Computed values

Compound & Space group & Case & Functional & Remark & Equilibrium activation energy of diffusion by C vacancies, from its most stable site (Mo-rich) [eV] & Equilibrium activation energy of diffusion by C vacancies, from its most stable site (C-rich) [eV] \\
\hline
MoC & P-6m2 & dissolved Fe, rich limits set by the pure elements or spontaneous vacancies, ignoring other compounds & optB86b-vdW on r2SCAN geometries & the same calculation in r2SCAN missed its lab check; this route is in doubt & 6.19 & 7.54 \\